We ran PBEsol on monoclinic As1 Mn4 P1 Sb2 (space group #6) and found that its unit-cell parameter a is 5.630 angstrom, its unit-cell edge length b is 3.419 angstrom, its c lattice constant is 6.275 angstrom, its crystal density is 7.825 g/cm3, its average nearest-neighbor distance is 2.352 angstrom and its mean As–neighbor distance (6 nearest neighbors) is 2.542 angstrom.

We ran r2SCAN on BaSrRhGe (space group R3m) and found that its unit-cell parameter a is 4.339 angstrom and its c lattice constant is 25.92 angstrom.

When Li substituting for Pd in Sc4RhPd2In (space group R-3m) (1 in 8) is calculated with r2SCAN, the unit-cell parameter a is 4.737 angstrom, the c lattice constant is 23.18 angstrom, the average distance from the impurity site to the 14 nearest atoms is 3.112 angstrom and the volume change per atom is 0.540 %.

We ran r2SCAN on a platinum substitutional on iridium in tetragonal Hf2 Ir2 La1 (space group #139) (x_Pt = 5.56%) and found that its unit-cell parameter a is 4.512 angstrom, its c lattice constant is 11.03 angstrom, its average distance from the impurity site to the 5 nearest atoms is 2.694 angstrom and its volume change per atom is 0.142 %.

We ran r2SCAN on an iron substitutional on vanadium in D022 VPd₃ (on 1 of 8 sublattice sites) and found that its unit-cell parameter a is 3.859 angstrom, its c lattice constant is 7.760 angstrom, its average distance from the impurity site to the 12 nearest atoms is 2.746 angstrom and its volume change per atom is 0.055 %.

We ran r2SCAN on orthorhombic In1 N3 Sc1 Y1 (space group #59) and found that its unit-cell parameter a is 3.316 angstrom, its unit-cell edge length b is 4.730 angstrom and its c lattice constant is 9.875 angstrom.

When a vanadium substitutional on silicon in monoclinic Cu₂SiS₃ (on 1 of 6 sublattice sites) is calculated with r2SCAN, the unit-cell parameter a is 6.322 angstrom, the unit-cell edge length b is 11.11 angstrom, the c lattice constant is 6.323 angstrom, the average distance from the impurity site to the 4 nearest atoms is 2.265 angstrom and the volume change per atom is 0.708 %.

We ran r2SCAN on an antimony substitutional on phosphorus in tetragonal Co1 Fe1 P2 Pd2 (space group #115) (on 1 of 8 sublattice sites) and found that its unit-cell parameter a is 3.646 angstrom, its c lattice constant is 5.870 angstrom, its average distance from the impurity site to the 5 nearest atoms is 2.451 angstrom and its volume change per atom is 3.910 %.

When trigonal Hf1 S1 Se7 Sn3 (space group #156) is calculated with r2SCAN+D3(BJ), the unit-cell parameter a is 3.784 angstrom and the c lattice constant is 24.75 angstrom.

When Pb2SeTe (space group Pmn21) is calculated with HSE06, the unit-cell parameter a is 4.482 angstrom, the unit-cell edge length b is 12.70 angstrom, the c lattice constant is 4.560 angstrom, the crystal density is 7.946 g/cm3, the average nearest-neighbor distance is 3.054 angstrom and the shortest interatomic distance d_min is 2.985 angstrom.

We ran r2SCAN on a rubidium substitutional on potassium in cubic K2 O6 Ru1 Sc1 (space group #225) (on 1 of 8 sublattice sites) and found that its unit-cell parameter a is 7.965 angstrom, its average distance from the impurity site to the 12 nearest atoms is 2.838 angstrom and its volume change per atom is 0.506 %.

When a copper substitutional on tungsten in ReO3-type tungsten trioxide (x_Cu = 12.5%) is calculated with r2SCAN, the unit-cell parameter a is 3.800 angstrom, the average distance from the impurity site to the 6 nearest atoms is 1.938 angstrom and the volume change per atom is 0.286 %.

We ran r2SCAN on Te substituting for Ta in ferroelectric LiTaO3 (space group R3c) (7.14% Te) and found that its unit-cell parameter a is 5.141 angstrom, its c lattice constant is 13.82 angstrom, its average distance from the impurity site to the 6 nearest atoms is 2.044 angstrom and its volume change per atom is 0.325 %.

When Ti substituting for Cd in Cu2CdSnTe4 (space group I-42m) (1 in 4) is calculated with r2SCAN, the unit-cell parameter a is 6.252 angstrom, the c lattice constant is 12.36 angstrom, the average distance from the impurity site to the 4 nearest atoms is 2.668 angstrom and the volume change per atom is -0.152 %.

When RhPt2Zn4 (space group I4/mmm) is calculated with r2SCAN, the unit-cell parameter a is 5.808 angstrom and the c lattice constant is 6.319 angstrom.

We ran r2SCAN on Ag3Cu2Al5 (space group Cm) and found that its unit-cell parameter a is 9.890 angstrom, its unit-cell edge length b is 2.870 angstrom and its c lattice constant is 10.77 angstrom.

When trigonal Ba5 O15 Ta4 (space group #164) is calculated with HSE06, the unit-cell parameter a is 5.789 angstrom, the c lattice constant is 11.86 angstrom, the crystal density is 7.965 g/cm3, the average nearest-neighbor distance is 2.091 angstrom and the mean Ba–neighbor distance (9 nearest neighbors) is 2.852 angstrom. Experiment gives it a = 5.776, c = 11.82 Å (5H).

We ran PBEsol on a zirconium substitutional on yttrium in tetragonal Pt9 Ta1 Y2 (space group #123) (on 1 of 4 sublattice sites) and found that its unit-cell parameter a is 4.014 angstrom, its c lattice constant is 12.05 angstrom, its average distance from the impurity site to the 12 nearest atoms is 2.845 angstrom and its volume change per atom is -0.784 %.

When Cl substituting for F (site 2 of 3) in Na3NiF6 (space group P21/c) (1 in 24) is calculated with HSE06 (remark: doubtful: the cells may differ in a second way, such as a distortion that only some of them made, so their differences needn't come from the stated change), the unit-cell parameter a is 5.515 angstrom, the unit-cell edge length b is 5.763 angstrom, the c lattice constant is 9.608 angstrom and the avg. dopant–NN distance is 2.173 angstrom.

When Pt substituting for Ga in Ti2GaC MAX phase (space group P63/mmc) (1 in 8) is calculated with r2SCAN, the unit-cell parameter a is 3.062 angstrom, the c lattice constant is 13.35 angstrom, the average distance from the impurity site to the 12 nearest atoms is 2.926 angstrom and the volume change per atom is -0.457 %.

When Mn substituting for Fe (site 3 of 4) in Fe13Si3 (space group Pm-3m) (1 in 26) is calculated with PBEsol, the unit-cell parameter a is 5.536 angstrom, the average distance from the impurity site to the 8 nearest atoms is 2.391 angstrom and the volume change per atom is -0.273 %.

We ran r2SCAN on a silicon substitutional on gallium (site 6 of 7) in monoclinic Ga7 In1 P1 Sb7 (space group #8) (on 1 of 14 sublattice sites) and found that its unit-cell parameter a is 28.15 angstrom, its unit-cell edge length b is 4.347 angstrom, its c lattice constant is 7.504 angstrom, its average distance from the impurity site to the 4 nearest atoms is 2.635 angstrom and its volume change per atom is 0.712 %.

When a zirconium substitutional on calcium in hexagonal Ca2 Cu1 P2 Pd1 (space group #187) (on 1 of 18 sublattice sites) is calculated with r2SCAN, the unit-cell parameter a is 4.040 angstrom, the c lattice constant is 8.028 angstrom, the average distance from the impurity site to the 12 nearest atoms is 2.977 angstrom and the volume change per atom is -1.484 %.

When a ruthenium substitutional on titanium in L12 titanium trialuminide (x_Ru = 11.1%) is calculated with r2SCAN, the unit-cell parameter a is 3.946 angstrom, the average distance from the impurity site to the 12 nearest atoms is 2.737 angstrom and the volume change per atom is -0.755 %.

We ran r2SCAN on an indium substitutional on silicon in hexagonal Sc5 Si3 (space group #193) (on 1 of 12 sublattice sites) and found that its unit-cell parameter a is 7.932 angstrom, its c lattice constant is 5.866 angstrom, its average distance from the impurity site to the 11 nearest atoms is 3.035 angstrom and its volume change per atom is 1.755 %.

When a bismuth substitutional on phosphorus in cubic K2 P1 Rb1 (space group #225) (on 1 of 8 sublattice sites) is calculated with r2SCAN, the unit-cell parameter a is 8.080 angstrom, the average distance from the impurity site to the 8 nearest atoms is 3.632 angstrom and the volume change per atom is 3.596 %.

We ran PBEsol on a gallium substitutional on cobalt in trigonal Al11 Co1 (space group #164) (on 1 of 4 sublattice sites) and found that its unit-cell parameter a is 2.814 angstrom, its c lattice constant is 27.33 angstrom, its average distance from the impurity site to the 6 nearest atoms is 2.571 angstrom and its volume change per atom is 0.802 %.

When triclinic Ge2 S5 Se5 Sn3 (space group #1) is calculated with r2SCAN+D3(BJ), the unit-cell parameter a is 3.656 angstrom, the unit-cell edge length b is 8.783 angstrom and the c lattice constant is 11.36 angstrom.

When an aluminum substitutional on germanium (14-fold site) in tetragonal Ge3 Mn1 Ru4 (space group #139) (on 1 of 12 sublattice sites) is calculated with PBEsol, the unit-cell parameter a is 4.216 angstrom, the c lattice constant is 11.90 angstrom, the average distance from the impurity site to the 14 nearest atoms is 2.752 angstrom and the volume change per atom is -0.422 %.

We ran r2SCAN on tetragonal Rh8 Ti1 (space group #139) and found that its unit-cell parameter a is 8.094 angstrom, its c lattice constant is 3.807 angstrom, its crystal density is 11.60 g/cm3, its average nearest-neighbor distance is 2.674 angstrom and its shortest interatomic distance d_min is 2.661 angstrom.

When Ge substituting for As (site 1 of 3) in Ga4AlAs5 (space group I-4m2) (1 in 15) is calculated with r2SCAN, the unit-cell parameter a is 4.006 angstrom, the c lattice constant is 28.46 angstrom, the average distance from the impurity site to the 4 nearest atoms is 2.433 angstrom and the volume change per atom is 0.271 %.

When tetragonal Co1 Fe6 Ni3 (space group #99) is calculated with r2SCAN, the unit-cell parameter a is 2.501 angstrom and the c lattice constant is 18.18 angstrom.